Computed values

We ran HSE06 on a pair made of a S-for-P substitution and a P vacancy (S_P–V_P) in zinc-blende InP (F-43m) (charge +1, spin 1/2, about C1 symmetry, nucleus: In with 3 P at 2.56 to 2.62 Å and 1 In at 3.23 Å, 4.08 Å from the atom with the most spin) (remark: this charge is never the stable one) and found that its Voronoi atomic spin population ρ is 0.134 electrons, its spin-up minus spin-down s occupation in the atom's PAW sphere is 0.039 electrons, its p-orbital spin population in the atom's PAW sphere is 0.066 electrons and its N_d↑ − N_d↓ in the atom's PAW sphere is 0.005 electrons.

When a Ge-for-Ni substitution (Ge_Ni) in Ni2Al3 (P-3m1) is calculated with PBEsol on r2SCAN geometries (remark: not checked against measurements), the heat of solution of germanium (references: bulk Ge and bulk Ni) is 1.94 eV.

We ran ωB97M-V/C-PCM//B3LYP-D4 on F⁻ attack on a SiF3-OSiH3 cluster representing SiO2 with Si–O bond rupture in aqueous medium (1 M etchant, no further explicit water, associative path) (remark: this method missed its lab check; the change with temperature is unreliable; rough, as its top isn't a saddle; with so few waters the barrier may be far off) and found that its per-bond log10 TST rate (rate in s⁻¹) for 1 M etchant at T = 80 °C is -11.6.

When the transition state for the gas-phase ligand-exchange reaction Ga(CH3)3 + BBr3 → Ga(CH3)2Br + BBr2CH3 (singlet-state reaction) is calculated with ωB97X-D3(BJ), the absolute value of the imaginary frequency is 305 cm⁻¹ and the overall charge on the first reactant's atoms by Hirshfeld (stockholder) partitioning is -0.05 e.

When the reaction O-WCl4* + AlEt3 → O-WEtCl3* + AlEt2Cl (ligand swap with a co-reactant; following O-H* + WCl5 → O-WCl4* + HCl; the grafted W is bonded to one O and one OH of the surface) on α-cristobalite SiO2(101) with 4.9 single silanols per nm² (1.63 nm² cell) is calculated with r2SCAN+rVV10, the W-C bond length of the newly formed bond in the product is 2.10 Å.

We ran r2SCAN on an unsupported 0.87-nm-thick nanosheet with (111) faces, made of TiSi2 (Fddd) (a < b < c setting, 14 atomic layers, Si-terminated on both faces with the cut 0.28 Å above the next Si layer, ordered Cl adlayer of 4.4 atoms/nm² on the top face, 300 K, current along [1-10], projected onto atomic spheres) and found that its fraction of the ballistic conductance carried by the adsorbed Cl atoms is 1.0 %, its fraction of the ballistic conductance carried by layer 1 from the top (Si) is 3.0 %, its fraction of the ballistic conductance carried by layer 2 from the top (Si) is 4.1 %, its fraction of the ballistic conductance carried by layer 3 from the top (Si) is 5.7 %, its fraction of the ballistic conductance carried by layer 4 from the top (Ti) is 17.5 % and its fraction of the ballistic conductance carried by layer 5 from the top (Ti) is 18.6 %.

We ran HSE06 on a vacancy of Al in theta-Al2O3 (C2/m) (on the Al site with 4 O neighbours at a mean 1.77 Å, net spin 3 μB at charge 0 and 2 μB at charge -1) (remark: the spin is unsure; from an extrapolated curve; such barriers missed their lab check, and real ones can be far lower) and found that its hole capture barrier E_b (classical, CCD, initial charge state q = -1) is 0.00 eV and its nonradiative hole capture barrier in the Marcus approximation, charge state -1 before capture is 0.01 eV.

When Hf0.5Zr0.5O2 (polar orthorhombic Pca2₁) doped with Lu on 6.25% of the cation sublattice and charge-balanced by vacancies on 1.56% of O sites ((111)-oriented film at 0% biaxial strain, single Hf15Zr15Lu2O63 special quasirandom structure, lowest unconstrained polarization-switching path found for 32 formula units) is calculated with PBEsol (remark: not checked against measurements; its saddle is one of uniform reversal), the energy barrier for polarization reversal is 40.8 meV per formula unit.